DFT results

Within r2SCAN+rVV10, tetragonal (P4mm) PbZr₀.₅Ti₀.₅O₃(001) sandwiched between short-circuited Al(001) electrodes (16 cation planes thick, ending in (Zr,Ti)O2 below and PbO above, ordered alloy, fcc Al strained to fit the film, abrupt single-domain model, polarized toward the top interface, planes counted from the interface that the polarization points away from) (remark: not checked against measurements; an electrode reconstructed) is found to have a LDOS at E_F (cation plane 1) of 0.092 per eV per cation, a LDOS at E_F (cation plane 2) of 0.0064 per eV per cation, a LDOS at E_F (cation plane 3) of 0.094 per eV per cation, a LDOS at E_F (cation plane 4) of 0.00065 per eV per cation, a LDOS at E_F (cation plane 5) of 0.012 per eV per cation and a LDOS at E_F (cation plane 6) of 3.6e-05 per eV per cation. Within r2SCAN+rVV10, a wurtzite ZnO(0001) thin-film capacitor with its top and bottom Ag(111) electrodes shorted together (monodomain ferroelectric 8 cation layers thick, fcc Ag strained to be commensurate with it, sharp interfaces, layers indexed from the interface where P points into the film) (remark: not checked against measurements) is found to have a LDOS at E_F (cation plane 1) of 0.0080 per eV per cation, a LDOS at E_F (cation plane 2) of 0.00067 per eV per cation, a LDOS at E_F (cation plane 3) of 4.3e-05 per eV per cation, a LDOS at E_F (cation plane 4) of 7.5e-06 per eV per cation, a LDOS at E_F (cation plane 5) of 3.1e-05 per eV per cation and a LDOS at E_F (cation plane 6) of 0.00033 per eV per cation. ferroelectric orthorhombic (Pca2_1) Hf₀.₅Zr₀.₅O₂(111) sandwiched between short-circuited Pt(111) electrodes (6 cation planes thick, ordered alloy, fcc Pt strained to fit the film, abrupt single-domain model, polarization counted from cubic fluorite, with W in place of all the outermost cations and 1 O added for each outermost cation at its top interface, polarized toward the top interface, planes counted from the interface that the polarization points away from) was studied in r2SCAN+rVV10 (remark: not checked against measurements; an electrode reconstructed; the film became distorted at an interface), where its LDOS at E_F (cation plane 1) equals 0.029 per eV per cation, its LDOS at E_F (cation plane 2) equals 0.0018 per eV per cation, its LDOS at E_F (cation plane 3) equals 9.9e-05 per eV per cation, its LDOS at E_F (cation plane 4) equals 0.00017 per eV per cation, its LDOS at E_F (cation plane 5) equals 0.0025 per eV per cation and its LDOS at E_F (cation plane 6) equals 0.084 per eV per cation. Within r2SCAN+rVV10, a short-circuited Mo(110)/Hf₀.₅Zr₀.₅O₂(001)/Mo(110) capacitor with a polar Pca2_1 film (thickness 8 cation planes, ordered alloy, bcc Mo electrodes strained onto the film, abrupt single-domain, P with respect to cubic fluorite, polarized bottom→top, an extra H atom sitting between cation planes 4 and 5 counted from the bottom, one per 79 Å², no net cell charge, planes counted from the interface the polarization points away from) (remark: not checked against measurements) is found to have a LDOS at E_F (cation plane 1) of 0.10 per eV per cation, a LDOS at E_F (cation plane 2) of 0.0070 per eV per cation, a LDOS at E_F (cation plane 3) of 0.00042 per eV per cation, a LDOS at E_F (cation plane 4) of 3.7e-05 per eV per cation, a LDOS at E_F (cation plane 5) of 5.7e-05 per eV per cation and a LDOS at E_F (cation plane 6) of 0.00082 per eV per cation.